With r²SCAN, we obtain for the zinc cobalt nitride Zn2Co2N (space group No. 123) (remark: doubtful: the cell and its end members may not have kept one structure) an energy of mixing from Co4N and Zn4N in the Pm-3m structure of -65.59 meV/atom.